Calculated properties

formula; space group; system; functional; remark; result
bixbyite In2O3; Ia-3; Ti on In's site next to interstitial O, charge 0, spin 1/2, on the In site with 6 O at a mean 2.19 Å, about C1 symmetry, nucleus: Ti with 7 O at 1.85 to 2.23 Å, part of the defect, 1.85 Å from the atom with the most spin; DD-PBE0 on HSE06 geometries; this charge is never the stable one; spin density integrated over the atom's Voronoi cell -0.045 electrons
amorphous HfO2 film surface with an areal OH density of 6.7/nm²; -; ethanethiol adsorbed, 1.19 nm² cell; r²SCAN+rVV10; one patch of a glass that a learned potential made; "Δμ per cell on adsorption (positive for positive end outward) 0.06 e Å; zero-point energy correction to the adsorption energy 0.05 eV; harmonic ΔS of adsorption at 250 °C and 1 bar -165 J/(mol K)"
(111)-oriented polar orthorhombic Hf0.5Zr0.5O2 (space group Pca2_1) between short-circuited (0001)-oriented ruthenium electrodes; -; 6 cation planes thick, ordered alloy, hcp Ru strained to fit the film, abrupt single-domain model, polarization counted from cubic fluorite, with 1/2 N added for each outermost cation at its top interface, polarized toward the top interface; LDA on r²SCAN+rVV10 geometries; not checked against measurements; normal component of the electric field within the film (negative if directed against the polarisation) 1.9 MV/cm
the reaction CH2CHCHCHO* + O* → CH2CHCHCO* + OH* on Rh(211); -; -; RPBE//rev-vdW-DF2; not checked against measurements; ΔE_rxn (species adsorbed separately) 0.32 eV